Compound & Space group & Functional & Remark & Electron effective mass [m₀] \\
\hline
AsBiTe$_3$ & P2$_1$/m & GGA-PBEsol & - & 0.16 \\
CsF$_6$Ge$_2$Rb & Pm & GGA-PBEsol & doubtful & 2.39 \\
In$_5$P$_4$Sb & I-4 & r²SCAN & - & 0.06 \\
BaAg2SiS2Te2 & C2 & WC & - & 0.20 \\
Cs2Sb2STe3 & P1 & r²SCAN & - & 0.89 \\
CaH$_4$NaRb & I4mm & OFR2 & - & 0.96 \\
TaNiGa & F-43m & GGA-PBEsol & doubtful: the gap is so narrow that the bands may be inverted & 0.25 \\
BrI$_3$O$_4$Sc$_4$ & Cm & rVV10 & - & 1.77 \\
HfO$_6$Pd$_2$ & P-31m & AM05+U & - & 0.56 \\
Zn$_2$SiO$_4$ (zinc silicate) & Cmc2$_1$ & r²SCAN & - & 0.29 \\
Ag4ICl3 & Pm-3m & vdW-DF3-opt2 & - & 0.23 \\
AsCdSbSr$_2$ & Cmc2$_1$ & r²SCAN & - & 0.13 \\